DFT results

Compound; Symmetry; Case; Functional; Lowest ω_opt(Γ) (< 0 if imaginary) [cm-1]
Ti3Co3Ge2Si; P-6; -; MACE-MPA-0 (machine-learned potential); 83.87
bismuth oxyselenide; I4/mmm; -4.5% uniaxial strain along [001], other dimensions held; PBE+D3(BJ); 63.30
theta-CuGa2; P4/mmm; +3% biaxial strain in the (001) plane; LDA; 74.09
scandium orthoniobate; P-4m2; -; AM05; -145.7